{"formula": "KNa₄I₅", "sg": "Immm, No. 71", "case": "(100) face, 9.2 Å thick film", "xc": "HSE06 hybrid DFT", "CBM depth below vacuum [eV]": 2.0}
{"formula": "silver tetrabromomercurate(II)", "sg": "I4̄2m, No. 121", "case": "(101) face, 16.1 Å thick film", "xc": "TASK", "E_vac − E_VBM [eV]": 6.8}
{"formula": "half-Heusler TiPtGe", "sg": "F-43m", "case": "Lu substituting for Ti, 1 in 8", "xc": "WC", "theoretical widest band gap in the vicinity of the Fermi level [eV]": 0.748, "theoretical highest occupied to lowest unoccupied eigenvalue gap [eV]": 0.000}
{"formula": "Co4ZnGa3", "sg": "R-3m", "case": "(11-20) surface, 6.0 Å film", "xc": "DFT (PBEsol)", "mean nearest-neighbour distance [Å]": 2.413, "vertical distance between the film's topmost and bottommost nuclei [Å]": 4.303, "minimum interatomic distance [Å]": 2.368}
{"formula": "Sc₃Zn₂Ga", "sg": "P4/mmm, No. 123", "xc": "SevenNet-l3i5 (machine-learned potential)", "compression modulus [GPa]": 72}
{"formula": "TiSnS₂Se₂", "sg": "Imm2, No. 44", "case": "In_Ti defect, 1-in-6 replacement", "xc": "optB88-vdW", "electronic density of states near the Fermi level (within about 0.4 eV) [states/eV per atom]": 0.339}
{"formula": "Nb₄AlSnC₂", "sg": "P6̄m2, No. 187", "case": "Ge_C defect, 1-in-8 replacement", "xc": "BEEF-vdW", "electronic density of states near the Fermi level (within about 0.4 eV) [states/eV per atom]": 0.509}
{"formula": "TiHfTaSe₆", "sg": "Cm, No. 8", "case": "isolated sheet, number of layers: 1", "xc": "DFT-LDA", "vacuum work function [eV]": 5.3}
{"formula": "PtAgCu₆", "sg": "P4/mmm, No. 123", "case": "Au_Ag defect, 1-in-4 replacement", "xc": "HSEsol", "electronic density of states near the Fermi level (within about 0.4 eV) [states/eV per atom]": 0.179}
{"formula": "Zr₂Ge", "sg": "I4/mmm, No. 139", "case": "(100) face, 3.9 Å thick film", "xc": "optPBE-vdW", "remark": "doubtful: it includes the strain energy of another functional's geometry", "γ_surf [J/m2]": 1.8}
{"formula": "MnFe3PtNi3", "sg": "Imm2", "xc": "MGGAC", "electronic density of states near the Fermi level (within about 0.4 eV) [states/eV per atom]": 0.632, "spin polarisation in the vicinity of the Fermi level [%]": -59.48, "maximum local spin moment [Bohr magnetons]": 3.585}
{"formula": "Sc3SiSe2", "sg": "Immm", "case": "S substituting for Se, 25% S", "xc": "DFT (PBEsol)", "electronic density of states near the Fermi level (within about 0.4 eV) [states/eV per atom]": 0.342}